First-principles data

[r²SCAN] Ag2ZnAl3 (space group No. 194): colour CIELAB (L*) = 92, colour CIELAB (a*) = -1, colour CIELAB (b*) = 1, colour CIELAB (C*) = 1
[HSE] C4H9O3ReS (space group No. 19): theoretical band gap = 3.54 eV
[r2SCAN+rVV10] PbHgCl4 (space group No. 15): mean Bader basin volume (Pb) = 23.0 Å³, mean Bader basin volume (Hg) = 21.5 Å³, mean Bader basin volume (Cl) = 29.2 Å³
[r2SCAN+U] SrCoAsO6 (space group No. 149): mean spins with what they induce (Co) = 2 μB